[B3LYP-D4/C-PCM] first activated complex in the rupture of the Ga-Sb bond of the GaSb model cluster Ga(OH)2(H2O)-SbH2 by H2O in aqueous medium, 3 further explicit waters, in pure water, hydrolysis; at this point: H transfer: Ga-Sb distance (bond to the leaving group) = 2.644 Å, magnitude of the imaginary frequency = 921 cm-1
[B3LYP-D4/C-PCM] the second transition state in the aqueous cleavage of the Ga-Sb bond of Ga(OH)2(H2O)-SbH2 (a cluster model of GaSb) by water, 3 further explicit waters, in pure water, hydrolysis; at this point: Ga-O forms and Ga-Sb breaks: Ga-Sb distance (bond to the leaving group) = 2.737 Å, magnitude of the imaginary frequency = 80 cm-1, Ga-O distance (forming bond) = 2.781 Å, angle between the forming bond and the bond to the leaving group = 170 degrees
[B3LYP-D4/C-PCM] GaCl2(H2O)-SbH2 in an aqueous medium, initial state, bond at the dash not yet attacked: Ga-Sb distance (bond to the leaving group) = 2.623 Å